AlN, Ge_Al, charge 0, spin 1/2, about Cs symmetry, nucleus: N with 3 Al at 1.86 to 1.89 Å and 1 Ge at 2.00 Å, 2.0 Å from the atom with the most spin by DD-PBE0 on HSE06 geometries (remark: this charge is never the stable one) → a_iso(¹⁴N) 74.1 MHz, dipolar hyperfine coupling T of ¹⁴N (A∥ = A_iso + 2T) 5.56 MHz, ¹⁴N quadrupole coupling constant e²qQ/h 1.44 MHz, Voronoi atomic spin population ρ 0.132 electrons
β-Si3N4, Ta_i, charge +1, spin 1, about S6 symmetry, nucleus: N with 3 Si at 1.76 to 1.77 Å and 1 Ta at 2.41 Å, 2.41 Å from the atom with the most spin, mean of 6 alike by r2SCAN on HSE06 geometries (remark: in a test radical the isotropic part was over 25% off the all-electron value) → a_iso(¹⁴N) 0.09 MHz, dipolar hyperfine coupling T of ¹⁴N (A∥ = A_iso + 2T) -0.12 MHz